Computed values

Q: What does HSE06 hybrid DFT give for AlHg$_2$KSe$_4$ [No. 23]?
A: The theoretical smallest direct band-gap energy E$_g$,dir is 2.17 eV, the theoretical energy gap including spin-orbit interaction is 1.88 eV and the theoretical direct gap E$_g$,dir with spin-orbit coupling included is 2.12 eV.

Task: estimate the GW (G0W0 from r²SCAN) result for BaAlH5 [Pna21].
Answer: theoretical smallest direct band-gap energy E$_g$,dir 4.88 eV, quasiparticle renormalization factor Z at the VBM 0.79, quasiparticle renormalization factor Z at the CBM 0.82, theoretical energy gap including spin-orbit interaction 4.72 eV and theoretical direct gap E$_g$,dir with spin-orbit coupling included 4.88 eV

Task: estimate the HSE06 hybrid DFT result for SnCaSr$_2$Se$_4$ [No. 10].
Answer: theoretical smallest direct band-gap energy E$_g$,dir 2.40 eV, theoretical energy gap including spin-orbit interaction 2.28 eV and theoretical direct gap E$_g$,dir with spin-orbit coupling included 2.35 eV

Q: What does HSE06 hybrid DFT give for TiFe$_2$Li$_2$O$_5$ [No. 1]?
A: The theoretical smallest direct band-gap energy E$_g$,dir is 2.10 eV.

Task: estimate the HSE06 hybrid DFT result for C$_8$H$_8$Br$_2$N$_4$O$_2$Re [No. 15].
Answer: theoretical smallest direct band-gap energy E$_g$,dir 1.29 eV

Task: estimate the HSE06 hybrid DFT result for TlSc5S8 [C2/m].
Answer: theoretical smallest direct band-gap energy E$_g$,dir 2.65 eV, theoretical energy gap including spin-orbit interaction 2.30 eV and theoretical direct gap E$_g$,dir with spin-orbit coupling included 2.63 eV

Q: What does HSE06 hybrid DFT give for Sr4GaTaO8 [Cmmm]?
A: The theoretical smallest direct band-gap energy E$_g$,dir is 5.43 eV, the theoretical energy gap including spin-orbit interaction is 5.15 eV and the theoretical direct gap E$_g$,dir with spin-orbit coupling included is 5.38 eV.

Q: What does HSE06 hybrid DFT give for ordered AuGaSe$_{1.5}$S$_{0.5}$ [No. 5]?
A: The theoretical smallest direct band-gap energy E$_g$,dir is 2.36 eV, the theoretical energy gap including spin-orbit interaction is 2.15 eV and the theoretical direct gap E$_g$,dir with spin-orbit coupling included is 2.31 eV.